Computed values

According to DFT-PBEsol, a Zn substitutional on Ni (site 2 of 3) in orthorhombic Fe3 Ni5 [Cmmm, no. 65] (substituted fraction x = 1/20) has a mean density of states in a window of roughly ±0.4 eV centred on E$_{F}$ of 0.877 states/eV per atom, a spin polarization ratio near the Fermi energy of -49.51 %, a total magnetization of the cell of 43.44 Bohr magnetons and a highest spin magnetic moment among all atomic sites of 2.740 Bohr magnetons.

According to r²SCAN-L, a neutral Ga self-interstitial in orthorhombic Ga3 N2 Sc7 [Cmmm, no. 65] (24-atom supercell) has a mean density of states in a window of roughly ±0.4 eV centred on E$_{F}$ of 0.474 states/eV per atom.

At the DFT-PBEsol level, orthorhombic Mg2 Pd1 Pt3 Zr2 [Imm2, no. 44] shows a mean density of states in a window of roughly ±0.4 eV centred on E$_{F}$ of 0.562 states/eV per atom and a mixing enthalpy with respect to P63/mmc MgZrPd$_{2}$ and P63/mmc MgZrPt$_{2}$ of -10.11 meV per atom.

At the WC level, Sc substituting for Ni in Ni2In3 [P-3m1] (16.7% Sc) shows a mean density of states in a window of roughly ±0.4 eV centred on E$_{F}$ of 0.458 states/eV per atom.

According to HISS, a neutral vacant Zn site in tetragonal Co2 Zn1 Zr3 [P4/mmm, no. 123] (24-atom supercell) (remark: doubtful: the cells may be in different spin or electronic states, so their differences needn't come from the stated change) has a mean density of states in a window of roughly ±0.4 eV centred on E$_{F}$ of 0.434 states/eV per atom and a total magnetization of the cell of 6.56 Bohr magnetons.

At the DFT-r2SCAN level, a Ni substitutional on Ti (6-fold site) in ε-TiO (substituted fraction x = 1/18) shows a mean density of states in a window of roughly ±0.4 eV centred on E$_{F}$ of 0.199 states/eV per atom, a spin polarization ratio near the Fermi energy of 3.12 %, a total magnetization of the cell of 1.251 Bohr magnetons and a highest spin magnetic moment among all atomic sites of 1.098 Bohr magnetons.

According to DFT-r2SCAN, tetragonal C1 Mg1 Ni2 Ru1 [P4/mmm, no. 123] (remark: doubtful: the average over energy may be far from the value at the Fermi level itself, and can even change the other way) has a mean density of states in a window of roughly ±0.4 eV centred on E$_{F}$ of 0.439 states/eV per atom.

According to DFT-PBEsol, a neutral Na-on-Ta antisite (site 1 of 2) in trigonal Na1 O9 Sr2 Ta3 [P$\bar{3}$m1, no. 164] (45-atom supercell) (remark: doubtful: the average over energy may be far from the value at the Fermi level itself, and can even change the other way) has a mean density of states in a window of roughly ±0.4 eV centred on E$_{F}$ of 0.126 states/eV per atom.